First-principles data

Crystal; Space group; System; Method; Remark; Result
MgPd2Au5; Pbam; substitutional Ni impurity at the Pd site, 1/8 substitution; r²SCAN; -; density of states within about 0.4 eV of the Fermi level 0.296 states/eV per atom
NiNb2S6; C2/m; neutral S interstitial, 27-atom cell, from the pure elements; r²SCAN; doubtful: it includes the strain energy of another functional's geometry; defect formation energy 1.32 eV
Bi3GaS3Te2Se; Pm; -; r2SCAN50; doubtful: it includes the strain energy of another functional's geometry; energy of mixing from Bi3GaS3Te3 and Bi3GaS3Se3 in the Pm structure -3.494 meV/atom
Hf3Zr2Se10; -; substitutional Sn impurity at the Zr site in a sheet, 1/4 substitution; mBEEF; -; electron affinity 5.68 eV
NiAl5; P4/mmm; (1 1 0) surface, 9.9 Å thick layer; HSE; -; work function 4.38 eV
TaNbV2O10; P1; neutral O monovacancy (site 1 of 10), 28-site supercell; r²SCAN; -; calculated gap between filled and empty levels 0.416 eV
Sc8As3Se4; C2/m; substitutional Al impurity at the As site (site 2 of 2), 1/6 substitution; r²SCAN; -; "lattice constant a 10.85 Å; lattice constant b 10.86 Å; lattice constant c 7.663 Å; mean distance from the doped site to its 6 nearest neighbours 2.739 Å; change in volume per atom 0.773 %"
epsilon-FeSi-type NiSi; -; substitutional Al impurity at the Si site, 1/16 substitution; GGA-PBEsol; doubtful: the average over energy may be far from the value at the Fermi level itself, and can even change the other way; density of states within about 0.4 eV of the Fermi level 0.337 states/eV per atom
K3H2GeNO3; P-1; neutral N monovacancy, 40-atom supercell, referenced to the pure elements; r²SCAN; -; defect formation energy 3.32 eV
SrLaZn2Si2; P-3m1; (11-20) surface, 10.5 Å thick layer; r2SCAN+D4; -; work function 3.41 eV
HfTi2AlN; Cmcm; neutral Ti monovacancy, 30-atom supercell, referenced to the pure elements; HSE; doubtful: it includes the strain energy of another functional's geometry; defect formation energy 3.57 eV
La2Pd2Sn; P4/mbm; (1 0 1) surface, 12.2 Å thick layer; r2SCAN+SOC; doubtful: it includes the strain energy of another functional's geometry; surface energy 1.08 J/m2
CsAuClF2; C2/m; (0 1 0) surface, 9.8 Å thick layer; HSE; -; electron affinity 4.18 eV
VSe5; -; substitutional Mo impurity at the vanadium site in a sheet, 1/6 substitution; r²SCAN; doubtful; density of states within about 0.4 eV of the Fermi level 0.318 states/eV per atom
Pt2Se3Te; Pm; sheet, 2 layers; LDA; doubtful: the gap is so narrow that the bands may be crossed or inverted; calculated smallest direct gap 0.452 eV
La4In2O; I4/mmm; -; GGA-PBEsol; -; lowest optical phonon at the zone centre (negative if imaginary) 52.83 cm⁻¹